DFT results

crystal  space group  case  functional  remark  smallest-magnitude principal value of the ⁶⁹Ga hyperfine tensor [MHz]  ⁶⁹Ga principal hyperfine coupling constant (second largest in magnitude) [MHz]  largest-magnitude principal value of the ⁶⁹Ga hyperfine tensor [MHz]
wurtzite GaN  P63mc  Al on Ga's site next to interstitial N, charge +2, spin 1/2, about C1 symmetry, nucleus: Ga with 4 N at 1.89 to 2.06 Å, 2.84 Å from the atom with the most spin  HSE06  the isotropic part lacks core polarization  40.0  40.8  112
monoclinic gallia  -  $\mathrm{Cr_{Ga}}$, charge 0, spin 3/2, on the Ga site with 6 O at a mean 2.00 Å, about Cs symmetry, nucleus: Ga with 6 O at 1.94 to 2.09 Å, 3.04 Å from the atom with the most spin, mean of 2 alike  HSE06  the isotropic part lacks core polarization  21.7  21.8  24.5
InGaZnO4  P2/m  vacancy of Zn next to interstitial H, Ga and Zn ordered in rows, charge 0, spin 1/2, about C1 symmetry, nucleus: Ga with 5 O at 1.87 to 2.11 Å, 1.89 Å from the atom with the most spin  HSE06  this charge is never the stable one; the isotropic part lacks core polarization  -92.3  -93.5  -95.7
zinc-blende GaAs  F-43m  F on As's site, charge +1, spin 1/2, about Cs symmetry, nucleus: Ga with 3 As at 2.45 to 2.48 Å, with the most spin  HSE06  this charge is never the stable one; the isotropic part lacks core polarization  1427  1429  1666
gallium(III) phosphide  -  $\mathrm{v_{P}}$, charge -2, spin 1/2, about C2 symmetry, nucleus: Ga with 3 P at 2.39 to 2.58 Å and 1 Ga at 2.73 Å, 3.25 Å from the atom with the most spin, mean of 2 alike  HSE06  this charge is never the stable one; rough, as it's sensitive to the k-mesh; the isotropic part lacks core polarization  347  349  381
monoclinic ordered Hf$_{0.5}$Zr$_{0.5}$O$_{2}$  Pc, no. 7  $\mathrm{Ga_{Hf}}$, polar orthorhombic phase, Hf and Zr in alternate (001) planes, charge -2, spin 1/2, about C1 symmetry, nucleus: Ga with 3 O at 1.96 to 2.12 Å, part of the defect and with the most spin  HSE06  this charge is never the stable one; the isotropic part lacks core polarization  7657  7658  7774
diamond cubic Si  Fd-3m  B on Si's site next to Ga on Si's site, charge -1, spin 1/2, about C3v symmetry, nucleus: Ga with 1 B at 2.32 Å and 3 Si at 2.42 to 2.43 Å, part of the defect, 2.32 Å from the atom with the most spin  HSE06  probably depends on the cell's size; the isotropic part lacks core polarization  -52.5  -52.5  87.1